Compound, Space group, Functional, Result
Ge1 La2 Pd5, I4mm, r2SCAN, magnitude of the Ge quadrupole coupling constant 23.0 MHz; highest NQR transition frequency for Ge 3.83 MHz
MgNbO3F, C2/m, r2SCAN, electron DOS mass mde 6.6 m_e; electron effective density of states (Nc) at 300 K 4.3e+20 cm⁻³; CB1–CB2 separation 0.07 eV; effective mass (holes) 15 m_e; hole DOS mass mdh 22 m_e; effective density of states at the valence band edge at 300 K 2.5e+21 cm⁻³
Al5 Pd1 Ti1, P4/mmm, r2SCAN, incompressibility 118 GPa
As2 Sr1 Th1, R-3m, HSE06, "calculated smallest direct band-gap energy Eg,dir 1.16 eV; calculated Eg^SOC 0.60 eV; calculated spin-orbit-corrected direct band-gap energy 0.99 eV"
CsEr6CI12, R-3, r2SCAN+rVV10, occupied I 5p band centre relative to the VBM -3.69 eV
As1 Sc2 Se1, Pmmn, r2SCAN, G 58.4 GPa; elastic modulus (E) 143 GPa; Poisson's ratio ν 0.23; volumetric mass density 4.94 g cm⁻³; bulk modulus under hydrostatic loading 87.6 GPa; universal anisotropy 0.46
Ca1 Sb2 Zn1, I4/mmm, r2SCAN+rVV10, nearest-neighbour Zn–Sb distance 2.75 Å; Sb–Sb nearest-neighbor distance 3.04 Å; nearest-neighbour Ca–Sb distance 3.29 Å
C10H15NO3, P21, r2SCAN+rVV10 shifted to the HSE06 gap, refractive index at 35° from [001] at a wavelength of 589 nm 1.63; index of refraction for b-polarized light (589 nm) 1.65; real part of the refractive index at 589 nm with the electric field 29° off the a axis 1.68
Ca2 O16 Zr7, R-3, r2SCAN, G 92.4 GPa; elastic modulus (E) 237 GPa; Poisson's ratio ν 0.29; volumetric mass density 5.22 g cm⁻³; bulk modulus under hydrostatic loading 184 GPa; universal anisotropy 0.22
Al1 Ga1 Sr1 Zn2, Imm2, r2SCAN, unscreened Drude plasma frequency ħω_p 5.68 eV; smallest principal value of unscreened ħω_p 5.59 eV; lowest bulk plasmon energy 12.36 eV; solar-weighted absorptance of an optically thick sample 40 %; luminous transmittance of a 10 nm thick film 19 %; spectral extent of optical hyperbolicity 0.00 eV
In6 Ir5, Immm, r2SCAN, nearest-neighbour Ir–In distance 2.75 Å
arsenic mononitride, Cm, r2SCAN+rVV10, G 10.0 GPa; elastic modulus (E) 24.7 GPa; Poisson's ratio ν 0.24; volumetric mass density 3.14 g cm⁻³; bulk modulus under hydrostatic loading 8.7 GPa; universal anisotropy 17